First-principles data

At the DFT-HSE06 level, triclinic C$_{7}$H$_{14}$CdN$_{2}$O$_{11}$P$_{2}$ in P-1, #2 shows a theoretical band gap of 3.8 eV.
According to DFT-r2SCAN, orthorhombic Pt$_{2}$CuZn$_{8}$ in Immm, #71 has a theoretical band gap of 0.0 eV.